| crystal | system | method | remark | mean F-Si ICOHP (added F bonded to 1 Si) [eV] | mean F-Si bond order ICOBI (added F bonded to 1 Si) |
|---|---|---|---|---|---|
| α-cristobalite SiO2(101) (initially 4.9 F/nm²) after 3.7 (O → 2 F) exchanges per nm² | 1.63 nm² supercell | r2SCAN+rVV10 | from a provisional projection | -9.16 | 0.68 |
| β-Si3N4 (10-10) facet taken from the bare state to a loading of 2.3 adsorbed HF per nm² | 1.32 nm² supercell | r2SCAN+rVV10 | a rebuilt layer, which a real surface needn't reach; from a provisional projection | -8.84 | 0.67 |
| F-covered Si(100) at 16.9 F atoms/nm², starting from the clean p(2×2) buckled-dimer surface | 1.18 nm² supercell | r2SCAN+rVV10 | a rebuilt layer, which a real surface needn't reach; from a provisional projection | -8.68 | 0.68 |